First-principles data

HSE06 hybrid DFT predicts that the Ta4NbW (110) surface in P4/mmm (6.9 Å slab) (remark: doubtful: it includes the strain energy of another functional's geometry) has a specific surface energy of 2.72 J m⁻².
DFT (PBEsol) gives the Se_Te defect in Zr6AlTe2 in P31m (1 out of 6) an average DOS within approximately ±0.4 eV of the Fermi level of 0.741 states/eV per atom.